Simulation summary

| compound | symmetry | system | functional | remark | ⁶⁹Ga principal hyperfine coupling constant (smallest in magnitude) [MHz] | ⁶⁹Ga A-tensor eigenvalue of intermediate magnitude [MHz] | ⁶⁹Ga A-tensor eigenvalue of largest magnitude [MHz] |
|---|---|---|---|---|---|---|---|
| GaN | - | (Sn_Ga + V_Ga) complex, charge +1, spin 3/2, about Cs symmetry, nucleus: Ga with 4 N at 1.93 to 1.94 Å, 1.94 Å from the atom with the most spin, mean of 2 alike | hybrid DFT (HSE06) | the ground state is unsure; the isotropic part lacks core polarization | -30.6 | -33.9 | -34.7 |
| beta-Ga2O3 | C2/m | S_O, charge +1, spin 1/2, on the O site with 3 Ga at a mean 1.91 Å, about C1 symmetry, nucleus: Ga with 5 O at 1.92 to 2.12 Å and 1 S at 2.32 Å, 2.32 Å from the atom with the most spin | hybrid DFT (HSE06) | this charge is never the stable one; the isotropic part lacks core polarization | -35.7 | -36.5 | -37.5 |
| GaP | - | Ga_P, charge 0, spin 1, about C3v symmetry, nucleus: Ga with 1 Ga at 2.35 Å and 3 P at 2.36 to 2.37 Å, 2.35 Å from the atom with the most spin | hybrid DFT (HSE06) | the ground state is unsure; the isotropic part lacks core polarization | -66.7 | -66.7 | -69.7 |